LAK ΔSCF on r2SCAN geometries run on low-density non-crystalline InGaZnO₄ (mass density 5.53 g/cm³), Ga atom (neighbours O at 1.80, 1.89 and 1.90 Å; H at 1.58 Å; nearest metal In at 3.05 Å; 1.58 Å from the defect) at an O vacancy holding one H (charge +1; as H on metal; the missing O was bonded to 1 In, 2 Ga and 1 Zn; nearest metals Ga at 1.7 Å, In at 2.5 Å, Ga at 2.6 Å, Zn at 2.7 Å and Ga at 3.4 Å) (remark: not checked against measurements; a learned potential made the glass; without the cell's charged background, about 0.2 eV higher per unit of positive charge) finished: ΔBE(Ga 2p) relative to the Ga mean in the defect-free film = -0.31 eV